Within HSE06, Al2Ti2SiO9 in No. 15 (temperature: 300) is found to have a κL along c at 300 K (HSE06, phonon BTE) of 3.54 W/mK. MgTeO4 in No. 65 (temperature: 300) was studied in HSE06, where its κL along c at 300 K (HSE06, phonon BTE) equals 45.24 W/mK.